Calculations on a bismuth-for-magnesium substitution (Bi_Mg) (11-fold site) in β′-Mg9Si5 (1-in-18 replacement) with DFT (r2SCAN) yield a ΔE_sub of 1.59 eV.